Calculated properties

clean MgO(100), surface Mg atom (bonded to 5 O, and to C of the adsorbate; level with the adsorbate-free surface's top heavy atom) beside intact adsorbed AlMe3, coverage = 0.71/nm2 | r²SCAN+rVV10 | shortest bond length Mg-O: 2.03 Å | longest bond length Mg-O: 2.21 Å | bond length Mg-C (to the adsorbate): 2.53 Å